DFT results

Compound  Space group  Method  Result  experiment
HfTa$_3$Ga$_2$  Fmm2  r2SCAN meta-GGA  atomic volume 17 Å^3/atom  -
defect chalcopyrite CdAl$_2$Te$_4$  I-4  HSE06 hybrid DFT  calculated smallest direct band-gap energy E$_g$,dir 2.58 eV; calculated band gap including spin-orbit coupling 2.28 eV  -
Ru2Si3  Pbcn  r2SCANh  calculated smallest direct band-gap energy E$_g$,dir 1.10 eV; density ρ 7.01 g/cm³; E$_{hull}$ (compound itself excluded from the hull) -21 meV/atom  band gap = 1.1 eV (300 K), density = 6.96 g/cm³ (orthorhombic Ru2Ge3 type, X-ray density)
Ti5Al2C3  R-3m  DFT (PBEsol)  net spin moment 0.0 μB per atom  -